Simulation summary

[HSE06 on r2SCAN geometries] amorphous Ga-Zn oxide (Ga:Zn = 1:1), Ga atom (with a share of the trapped electrons; neighbours O at 1.89, 1.93 and 1.98 Å; nearest metal Ga at 2.54 Å; 1.55 Å from the defect) at an O vacancy (charge 0; the missing O was bonded to 2 Ga and 1 Zn; nearest metals Ga at 1.5 Å, Ga at 1.7 Å, Zn at 2.5 Å, Ga at 3.5 Å and Ga at 3.8 Å) (remark: such values missed their lab check; a learned potential made the glass): ⁷¹Ga C_Q = 27.1 MHz, asymmetry parameter η of the electric field gradient tensor = 0.76
[BEEF-vdW on rev-vdW-DF2 geometries] clean Ni(111), ordered monolayer of the amine C12H27N (R-NH2 → RNH2*, R = dodecyl), 3.85 molecules per nm², 1 per cell (remark: this kind of calculation missed its lab check; such changes were mostly too negative): work function shift ΔΦ on coating = -2.63 eV
[r2SCAN+rVV10] β-Si3N4(0001) with 6.0 NH2 and 6.0 NH per nm², etch step (*N)SiF3 + SF4(g) → *N(SF3) + SiF4(g) (SF4 breaking the last Si-N back bond; once the site has reacted with 2 HF; the site also has a dative bond), 1.50 nm² cell (remark: other bonds change too; the reference surface relaxed to a lower form): newly formed N–S bond distance in the product state = 1.68 Å
[optB88-vdW//rev-vdW-DF2] adsorbed CH3NH2 splitting into adsorbed CH3 and NH2 on the η2-CuAl(001) slab (Al/Cu-terminated, axes b < c < a) (remark: not checked against measurements): reaction energy with each species adsorbed separately = -1.09 eV
[B3LYP-D4/C-PCM] the second intermediate in the aqueous cleavage of the Si-O bond of Si(OH)3-OH by HF2⁻, 6 further explicit waters, etchant at 1 mol/L, associative path; at this point: adduct: Si(central)–O(leaving) bond length = 1.876 Å, Si-F bond length (entering group) = 1.705 Å, ∠(new ligand–central atom–leaving group) = 177 deg
[r2SCAN+rVV10//rev-vdW-DF2] elementary step AlBrI3* → AlI3* + Br* on D0₂₃-type ZrAl3(110) with Al termination (remark: the same calculation in rev-vdW-DF2 missed its lab check; only an estimate, as no saddle converged; further bonds break past the saddle): reaction barrier measured from the adsorbed reactant = 0.64 eV
[r2SCAN+rVV10] Pt adatom on Rh(111) (remark: this method missed its lab check on metal adatoms; the slab's magnetism may be an artefact): energy of adsorption from the free atom (negative for stable adsorption) = -4.956 eV
[RPBE//rev-vdW-DF2] dissociation of adsorbed CH3CCH into adsorbed CH3CC and H on the Al/Ru-terminated RuAl(110) surface: reaction barrier measured from the adsorbed reactant = 0.91 eV, transition-state energy referenced to the vapour-phase reactant = -1.20 eV
[DFT-r2SCAN] Bi (elemental bismuth) in R-3m, (11-20) surface, A7 structure, 15.9 Å slab, relaxed in the 1×1 cell, cut between atomic planes 2.27 Å apart, for the Bi atom 1.97 Å below the outermost atom (remark: may depend on the slab's thickness): out-of-plane displacement Δz from the bulk site (positive outward) = 0.11 Å, lateral displacement relative to the bulk-terminated position = 0.08 Å, partial charge from Bader analysis = 0.02 e, d_min(Bi-Bi) = 3.056 Å
[DD-PBE0 on HSE06 geometries] rutile tin(IV) oxide, N–N complex (N_O–N_O), charge -1, spin 1/2, about Cs symmetry, nucleus: Sn with 5 O at 2.05 to 2.08 Å and 1 N at 2.11 Å, 2.11 Å from the atom with the most spin, mean of 2 alike: ∫(ρ↑ − ρ↓) dV over the atom's Voronoi cell = -0.005 electrons
[ωB97X-D3(BJ)] RC for the gas-phase protolysis WO2Cl2 + CH3C(O)OH → WO2(CH3C(O)O)Cl + HCl, singlet: tungsten–chlorine distance for the bond that the reaction cleaves = 2.31 Å, Mayer bond index of the W-Cl bond that the reaction cleaves = 1.02, hydrogen–oxygen distance for the bond that the reaction cleaves = 1.00 Å, Mayer bond index of the H-O bond that the reaction cleaves = 0.87, r(W–O) for the bond made in the reaction = 2.22 Å, Mayer bond order of the new W–O bond made by the reaction = 0.37
[r2SCAN+rVV10] a shorted capacitor of wurtzite GaN (0001) between V(110) electrodes, 8 cation planes thick, bcc V strained to fit the film, single domain (remark: not checked against measurements): lower principal misfit strain in the electrode fitted to the film (+ tensile, − compressive) = -2.4 %, higher principal epitaxial strain of the electrode on the film (tensile positive) = 4.1 %
[r2SCAN+rVV10] bare TiO2 anatase (101), reaction N2H4 → NHNH2* + H* (dissociative adsorption), 1.16 nm² cell: newly formed H–O bond distance in the final state = 0.98 Å, newly formed N–Ti bond distance in the final state = 2.00 Å
[PBE0-D3(BJ)//ωB97X-D3(BJ)] the reactant complex of the gas-phase protolysis RuF5 + CH3CH(CH3)OH → Ru(CH3CH(CH3)O)F4 + HF, quartet (remark: not checked against measurements): enthalpy at 298 K with respect to the infinitely separated reactants = -166.1 kJ mol⁻¹
[RPBE on r2SCAN geometries] RhAl in Pm-3m, Ga migration by the vacancy mechanism, on Al's site, paired with a vacancy of Al, rich limits set by the pure elements or spontaneous vacancies, ignoring other compounds (remark: the same calculation in r2SCAN missed its lab check; diffusion in real samples may be far faster): Rh-rich activation energy for diffusion via equilibrium vacancies = 1.84 eV, Al-rich activation energy for diffusion via equilibrium vacancies = 3.43 eV
[ωB97M-V/SMD//B3LYP-D4 with no outer waters and a literature proton hydration energy] the aqueous equilibrium [Sc(NO3)(H2O)5]²⁺ ⇌ [Sc(NO3)(OH)(H2O)4]⁺ + H⁺, ligand, in any protonation state: nitrate (remark: this method missed its lab check; the method's mean absolute error on like measurements is 4.1 log units): acid dissociation constant (pKa) at 25 °C = -0.4, ΔG°_rxn(25 °C) = -2.4 kJ mol⁻¹